Computed values

Task: estimate the HSE result for a (11-20) slab of LiSn₃BiTe₅ (thickness: approx. 9 Å, indexing: ordered cell, substitution: Ge for outermost Sn).
Answer: E_vac − E_VBM 4.79 eV

Task: estimate the r²SCAN result for the (010) surface of CuAlSTe (Cc, No. 9) (7.9 Å thick film).
Answer: E_vac − E_VBM 5.29 eV